Computed values

crystal, symmetry, case, method, remark, result
MoSeTe, Imm2, "Bi substituting for Se (site 2 of 2), 1 in 8", r²SCAN, "doubtful: the moment doesn't fit the electron count, so bands are partly filled on this k-mesh", total spin moment per cell 0.875 μ_B; maximum site-projected spin moment 0.178 μ_B
ilmenite CdSnO₃, #148, "Mn-on-Sn substitution, 1 in every 8 substituted", r²SCAN, -, total spin moment per cell 3 μ_B; maximum site-projected spin moment 2.679 μ_B
Cd₃HgS₂Te₂, #160, "P-on-Te substitution (next to 1 Cd and 3 Hg), 1 in every 8 substituted", HSE06, doubtful, total spin moment per cell 0.000 μ_B; maximum site-projected spin moment 0.000 μ_B
Ba₄SSe₃, #166, "neutral Ba vacancy (next to 3 S and 3 Se), 32-atom supercell", r²SCAN, -, total spin moment per cell 1.935 μ_B; maximum site-projected spin moment 0.287 μ_B
Ba₂FeTaO₆, #225, "Mn-on-Fe substitution, 1 in every 4 substituted", r²SCAN, not the ground state, total spin moment per cell 18.93 μ_B; maximum site-projected spin moment 4.087 μ_B
KFeMo₂O₈, #164, "neutral K self-interstitial, 36-atom supercell", r²SCAN, -, total spin moment per cell 14 μ_B; maximum site-projected spin moment 3.919 μ_B
PbFCl-type CaHCl, #129, "neutral Ca vacancy, 48-atom supercell", GGA-PBEsol, -, total spin moment per cell 2 μ_B; maximum site-projected spin moment 0.200 μ_B
Mg₃Pb₄S₃Se₄, #8, "Sb-on-Se substitution (site 4 of 4), 1 in every 12 substituted", GGA-PBEsol, "doubtful: the moment doesn't fit the electron count, so bands are partly filled on this k-mesh", total spin moment per cell 0.554 μ_B; maximum site-projected spin moment 0.113 μ_B
MgZnS2, P-4m2, "Sb substituting for Zn, 1 in 8", LMBJ, -, total spin moment per cell 1 μ_B; maximum site-projected spin moment 0.286 μ_B
Ca₄Al₆O₁₃, #217, "In-on-Ca substitution, 1 in every 8 substituted", r²SCAN, -, total spin moment per cell 0.999 μ_B; maximum site-projected spin moment 0.301 μ_B
PtIn₂, #225, "Fe-on-In substitution, 1 in every 16 substituted", r²SCAN, doubtful, total spin moment per cell 2.911 μ_B
Sr2GeO4, P21/c, "Pt substituting for Ge, 1 in 4", r²SCAN+D3(BJ)-ATM, -, total spin moment per cell 2 μ_B; maximum site-projected spin moment 0.749 μ_B